r2SCAN+rVV10 gives Si(nPr)Cl3 adsorbed on bare Ru(0001) (non-dissociative adsorption, θ = 0.99 nm⁻²) (remark: at best metastable, as a reacted form is lower in r2SCAN+rVV10) a net Bader charge on the adsorbate of -0.05 e and a work function change on adsorption of -1.04 eV.